{"formula": "CoTa8Si3", "sg": "P4/nnc, tetragonal", "xc": "r2SCAN+rVV10", "DFT (r2SCAN+rVV10) work of adhesion to the copper (111) surface [J/m²]": 4.62, "r2SCAN+rVV10 wetting ratio with Cu(111)": 1.24}
{"formula": "Ga2Zn3V8TaC4", "sg": "P-6m2, hexagonal", "case": "partner: Cu(111)", "xc": "r2SCAN+rVV10", "DFT (r2SCAN+rVV10) work of adhesion to the copper (111) surface [J/m²]": 4.21, "r2SCAN+rVV10 wetting ratio with Cu(111)": 1.13}